{"compound": "GaAs (gallium(III) arsenide)", "system": "Al_Ga, neutral", "method": "r2SCAN + T-matrix", "remark": "not checked against measurements", "resonant phonon-scattering frequency [THz]": 3.5}
{"compound": "4H-carborundum", "space_group": "P63mc, no. 186", "system": "Al_C, 4H polytype, hexagonal (h) C site, charge +1, 2 unpaired electrons", "method": "PBEsol (partly with r2SCAN force constants) + T-matrix", "remark": "not checked against measurements; the defect's scattering is probably a little low; a weak resonance can come from the cell's size; leaves out scattering by the defect's spin or reorientation; from a small supercell, whose images affect the defect strongly; sensitive to a small gap between the defect's levels", "resonant phonon-scattering frequency [THz]": 4.2}
{"compound": "alpha-aluminium oxide", "space_group": "R-3c, no. 167", "system": "Zr_Al, charge +1", "method": "r2SCAN + T-matrix", "remark": "not checked against measurements; the defect's scattering is probably a little low; a weak resonance can come from the cell's size", "resonant phonon-scattering frequency [THz]": 4.1}
{"compound": "ZnInGaO4 (IGZO)", "space_group": "R3m, no. 160", "system": "La_In, ordered model, neutral", "method": "PBEsol (partly with r2SCAN force constants) + T-matrix", "remark": "not checked against measurements; the real, disordered material conducts heat much less well", "resonant phonon-scattering frequency [THz]": 1.7}
{"compound": "AlN (aluminium nitride)", "system": "H_N, charge -1, 1 unpaired electron, H relaxed off the site, like an interstitial beside a vacancy", "method": "r2SCAN + T-matrix", "remark": "not checked against measurements; the defect's scattering is probably a little low; a weak resonance can come from the cell's size; leaves out scattering by the defect's spin or reorientation; the change in the bonds probably reaches beyond the atoms calculated", "resonant phonon-scattering frequency [THz]": 3.0}